- Fe5B2S (I4/mcm), (001) surface: r2SCAN meta-GGA surface energy σ 0.83 J m⁻²
- (0001) rhombohedral ZnV₃N surface (R-3m): r2SCAN meta-GGA surface energy σ 2.24 J m⁻²
- triclinic Mo₂CoF₁₂ (P-1): r2SCAN+U+rVV10 bulk modulus 23 GPa
- trigonal Cu₃Sb₂ (P3): r2SCAN+rVV10 D_calc 7.60 g/cc, energy relative to competing phases 24 meV/atom, atomization energy per atom 3.57 eV per atom, electronic density of states at the Fermi level N(E_F) 0.27 per eV per atom
- orthorhombic Fe₂HfLa (Pmm2): r2SCAN meta-GGA (remark: the magnetic order is undecided) net magnetic moment μ 0.00 Bohr magnetons per atom
- (H3O)LiSO4 (Pna21), (111) surface: r2SCAN meta-GGA surface energy σ 0.30 J m⁻²
- CrNi2Ga2 (Pmma): r2SCAN meta-GGA max. atomic moment 3.16 Bohr magnetons, J_s 0.00 T, absolute value of the spin polarization at E_F 0.00 %, energetic preference for ferromagnetism over the lowest-lying alternative ordering -406 meV per magnetic atom
- monoclinic ZrRhTe₄ (P2/m): r2SCAN+rVV10 mean atomic volume 28.1 Å³/atom